Au3Al3Se5S [Cm, #8] by MACE-MPA-0 (machine-learned potential) -> bulk elastic modulus 64 GPa
CdHg2SeO6 [P-1] by PBEsol+D3 -> computed largest gap near EF 1.081 eV, computed energy gap between occupied and unoccupied states 1.081 eV